Computed values

Compound & Symmetry & System & Theory & Remark & Energy of formation [eV] \\
\hline
tin aluminum oxide (SnAl$_2$O$_4$) & Ama2 & neutral V$_\text{Al}$, 42-atom host supercell, chemical potentials taken from the elemental phases & GGA-PBEsol & - & 8.67 \\
Hf$_2$GeSb & P6$_3$/mmc & neutral Sb$_\text{Ge}$, 32-atom host supercell, chemical potentials taken from the elemental phases & HSE & doubtful: it includes the strain energy of another functional's geometry & 0.52 \\
zirconium tungsten molybdenum carbide (Zr$_2$WMoC$_4$) & P2/m & neutral V$_\text{C}$ (next to 1 Mo, 2 W and 3 Zr), 32-atom host supercell, chemical potentials taken from the elemental phases & GGA-PBEsol & - & 0.17 \\
CdHg2S3 & I-4m2 & neutral S vacancy (next to 2 Cd and 2 Hg), 30-atom cell, from the pure elements & LDA & doubtful: it includes the strain energy of another functional's geometry & 2.42 \\
InGaSeTe & R3m & neutral Ga vacancy (next to 1 In and 3 Se), 32-atom cell, from the pure elements & r²SCAN+D3(BJ) & - & 2.31 \\
Al$_2$Ga$_6$P$_7$Sb & P1 & neutral V$_\text{P}$ (site 5 of 7), 32-atom host supercell, chemical potentials taken from the elemental phases & LDA & doubtful: it includes the strain energy of another functional's geometry & 3.43 \\
Bi$_2$STeI$_2$ & - & neutral V$_\text{Bi}$ (next to 3 I, 2 S and 1 Te) in a sheet, 36-atom host supercell, chemical potentials taken from the elemental phases & GGA-PBEsol & - & 2.17 \\
ScLa$_2$Te$_2$S$_2$ & I4/mmm & neutral Te$_\text{S}$, 35-atom host supercell, chemical potentials taken from the elemental phases & r²SCAN & - & 2.61 \\
Pt$_2$La$_2$SbP & P3m1 & neutral V$_\text{Sb}$, 24-atom host supercell, chemical potentials taken from the elemental phases & r²SCAN+SOC & - & 2.31 \\
HfGe$_2$Si$_3$N$_8$ & C2/m & neutral Ge$_\text{Si}$ (4-fold site), 56-atom host supercell, chemical potentials taken from the elemental phases & HSE & doubtful: it includes the strain energy of another functional's geometry & 1.87 \\
hafnium titanium chromium carbide (HfTi$_3$CrC$_5$) & R3m & neutral V$_\text{Hf}$, 40-atom host supercell, chemical potentials taken from the elemental phases & r²SCAN & doubtful: the cells may be in different spin or electronic states, so their differences needn't come from the stated change & 7.16 \\
HfAg$_2$RbCsSe$_4$ & P2 & neutral V$_\text{Hf}$, 36-atom host supercell, chemical potentials taken from the elemental phases & GGA-PBEsol & - & 6.41 \\